DFT results

HSE06 gives a neutral Ge vacancy in NaGeCl3 (R3c) (30-atom cell) a calculated highest occupied to lowest unoccupied eigenvalue gap of 2.503 eV.